Simulation summary

When an O atom (bonded to 2 Ga and 1 Zn; 3.98 Å from the defect) at interstitial H (charge -1; as H on metal; nearest metals Zn at 1.7 Å, In at 1.9 Å, Zn at 2.5 Å, In at 2.9 Å and Zn at 3.2 Å) in amorphous In-Ga-Zn oxide (In:Ga:Zn = 1:1:4) is calculated with DFT (r2SCAN) (remark: such values missed their lab check; a learned potential made the glass; usually not the lowest form at this charge), the nuclear quadrupole coupling constant C_Q of ¹⁷O is 5.53 MHz and the quadrupolar asymmetry parameter η_Q is 0.26.
We ran hybrid DFT (HSE06) on interstitial Ta in monoclinic HfO2 (P21/c) (net spin 0 μB at charge +1 and 1 μB at charge 0) (remark: the carrier changes its orbital on the way; such barriers missed their lab check, and real ones can be far lower) and found that its Marcus electron-capture barrier, q = +1 is 0.00 eV.
When the reaction cyclo[CCHCHCHCH]* → cyclo[CCCHCHCH]* + H* on Ni/Si-terminated NiSi(111) precovered with 13.0 Si per nm² (surface cell area 1.16 nm²) is calculated with r2SCAN+rVV10//rev-vdW-DF2 (remark: the same calculation in rev-vdW-DF2 missed its lab check on clean surfaces' barriers), the energy barrier for the surface reaction from the adsorbed initial state is 1.24 eV, the reverse activation energy relative to the separately adsorbed products is 1.80 eV and the ΔE_TS relative to the clean surface (gas-phase reference for both) is 0.87 eV.
When the V_C defect in 4H-SiC (4H polytype, charge +1, spin 1/2, on the quasi-cubic site of C, about Cs symmetry, nucleus: Si with 3 C at 1.85 to 1.90 Å, with the most spin) is calculated with hybrid DFT (HSE06) (remark: the isotropic part lacks core polarization), the ²⁹Si HFC A_xx (principal value of smallest magnitude) is -128 MHz, the ²⁹Si hyperfine parameter A_2 (principal values ordered by magnitude) is -130 MHz and the silicon-29 hyperfine interaction along the principal axis of strongest coupling is -193 MHz.
When the reaction SiH3(g) + Cl* → SiH3Cl(g) (abstraction by a radical) at a surface Si atom that is rebonded to a step on Si(001)-(2×1)-Cl surface with SB steps (rebonded) (4.73 nm² surface cell) is calculated with RPBE//r2SCAN+rVV10 (remark: not checked against measurements), the reaction energy with both reactants and products at infinite separation is -0.66 eV, the reaction energy to the adsorbed product state, referenced to the separated reactants, before desorption is -0.46 eV and the desorption energy of the gaseous product is -0.20 eV.
When the (O_As–Si_As) defect complex in GaAs (charge 0, atom: Si with 4 Ga at 2.34 to 2.40 Å, part of the defect) is calculated with HSE06 ΔSCF on r2SCAN geometries (remark: such values missed their lab check; one k-point can split like atoms by about 0.3 eV; the frozen core may make Si's shifts 10 to 20% too large), the Si 2p BE shift referenced to the silicon-on-gallium defect with charge +1 is -2.65 eV.
We ran r2SCAN+rVV10 on the reaction HfCp(OMe)3 → C8H13HfO3* + H* (by C-H scission; HfCp(OMe)3 = (cyclopentadienyl)trimethoxohafnium) at a full inhibitor layer of butanethiol (bound by BuSH → C4H9* + S* + ½ H2; 2.7 per nm²), less one molecule per cell, on pristine W(110) (1.48 nm² supercell) (remark: not checked against measurements) and found that its E_TS − E(separated reactants) is -1.10 eV, its change in transition-state energy due to the inhibitor (inhibited − uninhibited, most favorable site on each) is 2.19 eV and its ΔE, separated reactants → adsorbed products is -2.61 eV.
We ran PBE0-D3(BJ)//ωB97X-D3(BJ) on the gas-phase ligand exchange Cu(iPr-amd) + BH3 → CuH + BH2N(C(CH3)(NCH(CH3)2))(CH(CH3)2) (iPr-amd: N,N'-diisopropylacetamidinate) (remark: not checked against measurements) and found that its TS enthalpy at 298 K relative to separated reactants (singlet pathway, step 2 of 2) is -233.2 kJ mol⁻¹.
We ran HSE06 ΔSCF on r2SCAN+rVV10 geometries on an N atom (in a molecule with no bond to the surface; bonded to 2 C and Si; accepting an H bond from O) of intact adsorbed SiMe3(NMe2) on amorphous InGaZnO4 with 6.9 OH per nm² (coverage 0.86 per nm²) (remark: not checked against measurements; one small patch, and a learned potential made the glass; the surface is metastable, as it has a lower form) and found that its ΔBE(N 1s) vs. N bonded to 2 C and 1 Si in Me3SiNMe2(g) is -0.07 eV.
We ran HSE06-D3(BJ) on the band of the N-H stretch of weakly hydrogen-bonded NH bonded to three Al (2 modes per cell) at the reacting site before the step N-H* + HfCl4 → N-HfCl3* + HCl on (101̄0) surface of AlN with one NH₂ group bonded to each outermost aluminum and one hydrogen atom to each outermost nitrogen (cell area 0.9 nm²) and found that its intensity-weighted mean harmonic frequency is 3355 cm⁻¹.
When ruthenium interstitial in amorphous Zr₂Al₂O₇ (charge state +4, averaged over the lowest-energy site in each cell) is calculated with DFT (r2SCAN) (remark: this method missed its lab check; a learned potential made the glass), the d_NN of Ru is 1.88 Å.
When an isolated system of one neutral argon atom and one neutral rubidium atom (lowest electronic state found, head-on collision, vs. center-of-mass energy) is calculated with scalar-relativistic PBE0 (remark: not checked against measurements), the minimum internuclear distance at a collision energy of 1 eV is 2.505 Å, the minimum internuclear distance at a collision energy of 3 eV is 2.181 Å, the minimum internuclear distance at a collision energy of 10 eV is 1.817 Å, the minimum internuclear distance at a collision energy of 30 eV is 1.467 Å, the minimum internuclear distance at a collision energy of 100 eV is 1.090 Å and the minimum internuclear distance at a collision energy of 300 eV is 0.804 Å.
We ran r2SCAN+rVV10 + SOC on interstitial S inside the layer in free-standing monolayer 2H-WS2 (remark: the same atoms are lower as another defect; such values missed their lab check) and found that its (2+/+) charge transition level above the VBM is -0.69 eV, its (2+/+) charge transition level below the CBM is 2.40 eV, its position of the +2/+1 defect transition level relative to E_vac is -6.41 eV, its (+/0) charge transition level above the VBM is 0.14 eV, its (+/0) charge transition level below the CBM is 1.57 eV and its position of the +1/0 defect transition level relative to E_vac is -5.58 eV.
We ran ωB97M-V/SMD//B3LYP-D4 with no outer waters on aqueous C3H4O4 (singlet, protonated at carboxyl O ×2; ligand, in any protonation state: malonate) and found that its most negative donor atom charge (IAO) is -0.59 e and its maximum hydrogen IAO charge is 0.434 e.
When C₂H₅* → CH₃CH* + H* on the Si-terminated NiSi₂(111) surface is calculated with rev-vdW-DF2, the length of the breaking C-H bond in the transition state is 1.78 Å, the abs(ν_imag) at the TS, rigid slab is 612 cm⁻¹, the net adsorbate charge at the transition state from Bader analysis is -1.00 e and the ZPE correction to E_a,fwd is -0.17 eV.
When the reaction Ru(cymene)(chd) → Ru(cymene)* + chd* (Ru(cymene)(chd) = (1,3-cyclohexadiene)(p-cymene)ruthenium) on pristine Ru(0001) (1.01 nm² supercell) is calculated with r2SCAN+rVV10 (remark: this method missed its lab check on barriers; a higher saddle may lie on the way; crowded by its periodic images; the adsorbed molecule has a nearly broken bond), the energy barrier with respect to the adsorbed state is 0.56 eV.